Calculated properties

With r2SCAN+rVV10, we obtain for one He atom in glassy SiO2 (most favorable site in one cell, center to nearest glass atom 3.23 Å before insertion, shortest contact after insertion 3.23 Å for He–O, no thermal motion) (remark: a learned potential made the glass) an atoms-in-molecules (AIM) charge on helium of 0.00 e, a Δr_max of the host atoms of 0.02 angstrom and a host strain energy of 0.00 eV.
With r2SCAN+rVV10, we obtain for the removal of one surface atom as Cu(g) on initially clean Cu(100) after adsorption of 3.9 Br atoms per nm² (1.01 nm² slab cell) (remark: not checked against measurements; an upper bound) a lowest removal energy found among the sites, with any ligands supplied by the surface of 4.58 eV.
With a collision-limit estimate on CCSD(T)//PBE0-D3(BJ), we obtain for the gas-phase reaction GaMe2(OtBu) → GaMe2 + OtBu (remark: not checked against measurements) a log10 of an upper bound on the high-pressure rate constant in s⁻¹ at 200 °C of -26.5, a log10 of an upper bound on the high-pressure rate constant in s⁻¹ at 300 °C of -18.5 and a log10 of an upper bound on the high-pressure rate constant in s⁻¹ at 400 °C of -12.9.
Calculations on the etch step HBr(g) → Br (on 1 Ir) + H (on 1 O) (HBr splitting its H-Br bond, starting over Ir and O) on clean IrO2(110) surface (1.20 nm² slab cell) with r2SCAN+rVV10 (remark: not checked against measurements) yield a reaction energy from the separated reactants to the product of -3.19 eV.
Calculations on an isolated Ti⁰–Au⁰ atom pair (lowest state identified, spin-unrestricted SCF) with scalar-relativistic r2SCAN yield a number of unpaired electrons (n_α − n_β) at r = 1.3 Å of 3, a number of unpaired electrons (n_α − n_β) at r = 1.4 Å of 3, a number of unpaired electrons (n_α − n_β) at r = 1.5 Å of 3, a number of unpaired electrons (n_α − n_β) at r = 1.6 Å of 3, a number of unpaired electrons (n_α − n_β) at r = 1.8 Å of 3 and a number of unpaired electrons (n_α − n_β) at r = 2 Å of 3.
Calculations on SiH2Br(ads) → SiHBr(ads) + H(ads) on Si-terminated C54-phase TiSi2(111) with RPBE//rev-vdW-DF2 yield an activation barrier relative to the adsorbed reactant of 0.19 eV.
With CCSD(T)//ωB97X-D3(BJ), we obtain for the gas-phase ion-pair formation e⁻ + InHF → InF⁺ + H⁻ + e⁻ (remark: not checked against measurements) a thermochemical onset at 0 K of 9.99 eV.
With RPBE//r2SCAN+rVV10, we obtain for the reaction Br* + H* → HBr(g) (recombinative desorption) at two bonded surface atoms (Ge-Br and Ge-H) on H-covered Si(110) surface, apart from the reacting sites (in-plane supercell area 1.25 nm²) (remark: r2SCAN+rVV10 missed its lab check on barriers) an activation energy E_a of 1.72 eV, a reverse barrier from the adsorbed products of 0.04 eV and an energetic span of the reaction path, desorption included (largest rise from any state to a later one) of 1.72 eV.
Calculations on gaseous AsH2I (name: iodoarsine) with r2SCAN-D4//ωB97X-D3(BJ) (remark: not checked against measurements; the ion may have a lower form) yield an IP_ad of 9.19 eV.
With ωB97M-V/SMD//B3LYP-D4, we obtain for Si–Ge bond oxidation in SiHF2-GeH3 (SiGe model cluster) by aqueous HO2⁻ (3 extra explicit H2O, [etchant] = 1 M, multistep oxidation pathway) (remark: this method missed its lab check; no saddle was found, so a constrained structure stands in for it) a ΔE_elec of TS1 (Si-O formation) vs. separated reactants of -25.7 kJ/mol.
With scalar-relativistic Hartree-Fock, we obtain for an isolated pair of neutral Cd and Ir atoms (lowest electronic state found, classical scattering by the repulsive part of the potential, by centre-of-mass energy) (remark: not checked against measurements) a momentum-transfer cross section at 100 eV of 5.60 Å², a momentum-transfer cross section at 300 eV of 3.60 Å², a momentum-transfer cross section at 1000 eV of 2.08 Å² and a momentum-transfer cross section at 3000 eV of 1.18 Å².
With PBEsol at r2SCAN's lattice, we obtain for the H–H complex (H(i)–H(i)) in hafnium zirconate [Pc, no. 7] (polar orthorhombic phase, Hf and Zr in alternate (001) planes, charge 0, C1 symmetry, local vibrational mode: the 3rd highest of 4, mainly a rattling of the whole H2 molecule) a harmonic vibrational frequency of 953 cm⁻¹.
With r2SCAN+rVV10, we obtain for one Ga atom on a free-standing trigonal-prismatic (1H) MoS2 monolayer missing two adjacent S atoms from its upper face (in its adsorbed configuration, reached from the upper face) a Bader partial charge of gallium of 0.44 e, a Hirshfeld moment on Ga of 0.03 μB, a total magnetization of 1 μB and a shortest Ga-Mo distance of 3.12 angstrom.
With r²SCAN, we obtain for Bi2Pd3S2 [C2/m, no. 12] (DFT structure at the r2SCAN level, a axis longest and c shortest) an average Fermi velocity of 6.45 ×10⁵ m/s.
Calculations on an O atom (neighbours Ga at 1.85 Å (which has 4 O), In at 2.10 Å (6 O), In at 2.18 Å (6 O)) in non-crystalline In–Ga–Zn oxide with [In]:[Ga]:[Zn] = 10:1:1 (defect-free, melt-quenched sample 2, broadened by 1 eV, energy scale aligned to the experimental peak of ZnO) with r2SCAN with half a core hole (remark: not checked against measurements; a learned potential made the glass) yield an O K-edge XAS peak cross-section (1st of 3 peaks) of 0.91 Mb, a maximum cross-section σ_max of O K-edge absorption peak 2 of 3 of 1.10 Mb and a σ_peak (O K-edge XAS, peak 3 of 3) of 0.72 Mb.
With r²SCAN, we obtain for a Zn atom (neighbours O at 1.88, 1.92, 1.98 and 2.18 Å; nearest metal In at 3.00 Å; 1.92 Å from the defect) at an O vacancy (charge +1; the missing O was bonded to 1 In and 3 Zn; nearest metals Zn at 1.9 Å, Zn at 2.0 Å, In at 2.2 Å, Zn at 2.4 Å and Ga at 3.4 Å) in amorphous InGaZnO4 (remark: not checked against measurements; a learned potential made the glass; it may ionize in a larger cell; the isotropic part lacks core polarization; this form is never the stable one in HSE06) a zinc-67 isotropic hyperfine constant of 33.3 MHz, a ⁶⁷Zn HFC tensor principal value of least magnitude of 31.7 MHz, a ⁶⁷Zn hyperfine tensor eigenvalue of second-largest magnitude of 31.9 MHz and a principal ⁶⁷Zn hyperfine coupling constant of largest magnitude of 36.3 MHz.
Calculations on SiCl2N(CH3)2* → N(CH3)2* + SiCl2* on Ni/Si-terminated NiSi(111) with r2SCAN+rVV10//rev-vdW-DF2 (remark: not checked against measurements) yield a reaction energy with each species adsorbed separately of 0.09 eV.
With LDA, we obtain for In-doped layered hexagonal GaN (33.3% of cation sites, layers held flat) (in-plane lattice fixed to that of wurtzite (0001) at -2% biaxial strain, one Ga32In16N48 special quasirandom structure) (remark: the same calculation in HSE06 missed its lab check) a computed VBM–CBM gap (counting any defect levels) of 1.14 eV.
With r2SCAN+rVV10, we obtain for La/Gd co-doped ZrO2 (3.12/3.12 cat.%, antipolar o-phase, Pbca) with 1.56% of its O sites vacant for charge balance (fully relaxed, single Zr30LaGdO63 SQS) (remark: not checked against measurements) a shortest pseudocubic lattice parameter of 5.052 angstrom, a length of the middle pseudocubic axis of 5.120 angstrom and a length of the longest pseudocubic cell edge of 5.282 angstrom.
Calculations on a NiAl(001)/BaTiO3(001)/NiAl(001) capacitor (P4mm film, Ni-terminated electrodes) under short-circuit boundary conditions (ferroelectric thickness 17 cation layers, BaO terminal planes, CsCl-structure NiAl contacts strained to match the film, ideally abrupt interfaces, one domain) with r2SCAN+rVV10 (remark: this method missed its lab check; includes any change in the interface's bonding) yield a change in electron Schottky barrier height on polarization reversal (P away from minus toward the electrode) of 0.23 eV, a change in electron barrier height on polarisation reversal (away from the electrode minus towards it, rescaled to a thick film) of 0.25 eV and an effective interfacial screening length of 0.032 angstrom.
Calculations on Si-Br bond breaking on halogen-etched silicon with H2O as the attacking species (SiH(SiH3)2-Br cluster, aq.) (microsolvated by 3 additional waters, in pure water, associative channel) with ωB97M-V/SMD//B3LYP-D4 (remark: this method missed its lab check; no saddle was found, so a constrained structure stands in for it) yield a ΔE_elec of TS1 (Si-O formation) vs. separated reactants of -18.9 kJ/mol.
With rev-vdW-DF2//r2SCAN+rVV10, we obtain for the reaction Hf(NEtMe)4 → Hf(NEtMe)3* + NEtMe* (with further changes of bonds; Hf(NEtMe)4 = tetrakis(ethylmethylamido)hafnium) on hydroxylated monoclinic ZrO2(-111), with 4.5 bridging OH per nm² (1.33 nm² cell) (remark: not checked against measurements; other bonds change too) a reaction energy with the products still adsorbed and the surface annealed, referenced to the separated reactants of -3.85 eV.
With PBE0-D3(BJ)//ωB97X-D3(BJ), we obtain for the gas-phase dissociative ionization e⁻ + GaMe(OAc) → Ga(OAc) + CH3⁺ + 2 e⁻ (remark: not checked against measurements) a thermochemical onset at 0 K of 11.09 eV.
Calculations on an ordered monolayer of the amine C18H39N (R-NH2 → RNH2*, R = octadecyl) on clean (101) facet of anatase-phase TiO2 (coverage 3.45 molecules nm⁻², 2 per surface cell) with rev-vdW-DF2 (remark: this kind of calculation missed its lab check; such changes were mostly too negative) yield a work function shift ΔΦ on coating (vacuum-level step, excluding band bending) of -2.18 eV.
With r2SCAN+rVV10 on rescaled r2SCAN geometries, we obtain for S trapped at a vacancy in W [Im-3m] (S next to 9 W, including the vacancy's formation, S taken from H2S with release of H2) (remark: not checked against measurements) an E_sol (no ZPE) of 2.69 eV and a ZPE-corrected solution energy (ZPE from r2SCAN) of 2.59 eV.
With CCSD(T)//PBE0-D3(BJ), we obtain for the gas-phase reaction SiI3OCH(CH2N(CH3)2)(CH3) → CH3N(CH3)CH2CHCH2 + SiI3OH (remark: not checked against measurements) a reaction enthalpy Δ_rH at T = 298 K of 78.5 kJ/mol.
Calculations on the ligand transfer F* + AlCl(CH3)2 → CH3* + AlFCl(CH3), which hands CH3 to the added Hf atom (originally bonded to 6 F) on HfF4 (100) with one HfF4 unit added (1.52 nm² slab cell) with transition-state theory on r2SCAN+rVV10 (remark: this method missed its lab check on barriers; a higher saddle may lie on the way; the barrier may be largely the molecule's release from another site; the products lie above the transition state) yield a log10 of the first-order rate constant in s⁻¹ for reaction of the adsorbed reactant at 150 °C of -0.5, a log10 of the first-order rate constant in s⁻¹ for reaction of the adsorbed reactant at 250 °C of 1.8 and a log10 of the first-order rate constant in s⁻¹ for reaction of the adsorbed reactant at 350 °C of 3.4.
With optB88-vdW//r2SCAN+rVV10, we obtain for an inhibitor layer of 1,3-dimethylimidazol-2-ylidene (bound by IMe → C5H7N2* + ½ H2) on bare (110) face of molybdenum (in-plane cell area 1.54 nm²) (remark: r2SCAN+rVV10 missed its lab check on layers' densities and losses) a saturation coverage θ_sat (filled until no sites remain or further molecules gain over 2.0 eV less than the first) of 2.6 molecules per nm².
With r2SCAN+rVV10//rev-vdW-DF2, we obtain for Ru(dmbd)(CO)3 adsorbed on Ru(0001) precovered with 7.5 NH per nm² (1.59 nm² cell, dmbd: 2,3-dimethylbutadiene) (remark: the same calculation in rev-vdW-DF2 missed its lab check on clean surfaces) an energy of adsorption (negative = exothermic) of -3.65 eV.
With ωB97M-V//ωB97X-D3(BJ), we obtain for gaseous CaI (name: calcium monoiodide) a Ca 4s AO contribution to the ionized MO (vertical ionization) of 83 %, an I 5p AO contribution to the ionized MO (vertical ionization) of 6 %, a hole-orbital weight outside the occupied free-atom shells (vertical ionization) of 9 % and a r_rms (ionized orbital, vertical ionization) of 2.3 angstrom.
Calculations on a freestanding NW (wire axis ∥ [001], D = 1.35 nm) of copper dialuminide [I4/mcm, no. 140] (modeled as a periodic Al32Cu16 cell of 48 atoms) with r²SCAN (remark: this method missed its lab check on elements' work functions; partly reconstructed from the ideal cut) yield a work function of 4.27 eV.
Calculations on the initial uptake of HfCl4 after the inhibitor pentanenitrile (100 Pa; a full layer wherever it stays) on bare ruthenium(0001) versus amorphous HfO2, OH coverage 6.7 nm⁻² (precursor supplied at 10 Pa) with transition-state theory on r2SCAN+rVV10 (no better than guessing on published processes) (remark: this method missed its lab check on sticking probabilities; first steps on ideal surfaces, not a film's selectivity; one patch of a glass that a learned potential made; this approach missed its lab check on selectivity; uptake on HfO2 may be too high; uptake on Ru(0001) may be too high) yield a log10 of the Ru(0001)/HfO2 uptake rate ratio at 150 °C of 0.0, a log10 of the Ru(0001)/HfO2 uptake rate ratio at 250 °C of 0.0 and a log10 of the Ru(0001)/HfO2 uptake rate ratio at 350 °C of 0.0.